{"formula": "SnGeSi4", "sg": "I-4m2", "case": "-1.5% (001) biaxial strain", "xc": "GFN1-xTB (tight binding)", "energy relative to the unstrained structure [meV/atom]": 3.474, "average in-plane stress (tensile positive) [GPa]": -1.582}
{"formula": "Hf3ZrO", "sg": "Pm-3m", "xc": "r2SCAN", "remark": "without LO-TO splitting", "highest phonon wavenumber at q = 0 (without LO–TO splitting) [cm^-1]": 432}
{"formula": "ReB2-type RuB2", "xc": "PET-OMAD-S (machine-learned potential)", "softest optical mode frequency at q = 0 (negative if unstable) [cm^-1]": 182.9}
{"formula": "IrRhZnAl", "sg": "F-43m", "case": "-2.4% (110) biaxial strain", "xc": "OFR2", "atomic volume [A^3/atom]": 13}
{"formula": "SrTe", "sg": "P63/mmc", "xc": "HSE06", "softest optical mode frequency at q = 0 (negative if unstable) [cm^-1]": 78.49}
{"formula": "BaCdLa2O5", "sg": "Immm", "xc": "MACE-MPA-0 (machine-learned potential)", "formation enthalpy [eV/atom]": -2.8}
{"formula": "PdZnAgCu", "sg": "P4mm", "xc": "r2SCAN+D3(BJ)-ATM+SOC", "formation enthalpy [eV/atom]": -0.1}
{"formula": "Ba2Te2SeS", "sg": "P1", "case": "-1.2% (001) biaxial strain", "xc": "HSE06", "softest optical mode frequency at q = 0 (negative if unstable) [cm^-1]": 32.93}
{"formula": "HfZrWC2", "sg": "R3m", "xc": "SevenNet-0 (machine-learned potential)", "remark": "without LO-TO splitting", "highest phonon wavenumber at q = 0 (without LO–TO splitting) [cm^-1]": 554}
{"formula": "Sc3IrGa5", "sg": "P-62m", "xc": "PET-OMat-S (machine-learned potential)", "atomic volume [A^3/atom]": 18}
{"formula": "HfTi2C2N", "sg": "P3m1", "xc": "PET-OMat-S (machine-learned potential)", "bulk elastic modulus [GPa]": 247}
{"formula": "Nb4AuAlC2", "sg": "P-6m2", "xc": "PBEsol+DMFT", "largest long-lived d-shell local moment in the paramagnetic state [Bohr magnetons]": 0.086, "largest instantaneous d-electron local moment [Bohr magnetons]": 1.698, "ratio of the quasiparticle effective mass to the band mass": 1.079}
{"formula": "MoNi", "sg": "Pmma", "case": "constrained to the MoIr lattice", "xc": "PBEsol", "average distance from each atom to its closest neighbor [Å]": 2.687, "average distance from the Ni site to its 12 nearest neighbors [Å]": 2.732}
{"formula": "Ru5Al3", "sg": "P-6m2", "xc": "PBEsol+DMFT", "largest long-lived d-shell local moment in the paramagnetic state [Bohr magnetons]": 0.118, "largest instantaneous d-electron local moment [Bohr magnetons]": 1.591, "ratio of the quasiparticle effective mass to the band mass": 1.157}
{"formula": "PtGe4S2Se3", "sg": "R3m", "xc": "PBEsol", "formation enthalpy [eV/atom]": -0.2}
{"formula": "HgTe", "sg": "F-43m", "measured": "thermal conductivity 2 W/(m K) (298 K, undoped)", "xc": "PBEsol", "average κL at 300 K [W m⁻¹ K⁻¹]": 2.266, "average lattice thermal conductivity of the isotopically pure crystal at 300 K [W m⁻¹ K⁻¹]": 2.277}
{"formula": "In5N2PAs2", "sg": "R3m", "case": "+0.8% (0001) biaxial strain", "xc": "PET-OMAD-S (machine-learned potential)", "remark": "without LO-TO splitting", "highest phonon wavenumber at q = 0 (without LO–TO splitting) [cm^-1]": 514}
{"formula": "Cs4OBrI", "sg": "I4mm", "xc": "LDA", "atomic volume [A^3/atom]": 40}
{"formula": "Cu2HgSnS2Se2", "sg": "C2", "xc": "LDA", "atomic volume [A^3/atom]": 22}
{"formula": "GeBi2Te4", "sg": "R-3m", "case": "-0.5% uniaxial strain along [0001]", "measured": "unstrained GeBi2Te4 (R-3m): band gap 0.18 eV", "xc": "HSE06", "calculated direct band gap [eV]": 1.017}
{"formula": "Mg3BeS2Se2", "sg": "R3m", "xc": "r2SCAN+D3(BJ)", "hole effective mass mh* harmonically averaged over directions [m_0]": 0.654}
{"formula": "InGa2Al3Sb6", "sg": "P3m1", "xc": "PET-MAD-S 1.6+D3(BJ) (machine-learned potential)", "formation enthalpy [eV/atom]": -0.2}
{"formula": "Sr2NiCuP2", "sg": "P-6m2", "xc": "r2SCAN", "remark": "doubtful", "phonon-limited resistivity along the c axis at 300 K [uOhm cm]": 2417}
{"formula": "AlSb", "sg": "P42/mnm", "measured": "AlSb (F-43m): smallest direct gap 2.22 eV (single crystal, 300 K, p-type, electroreflectance)", "xc": "PBEsol+D3", "calculated direct band gap [eV]": 0.883}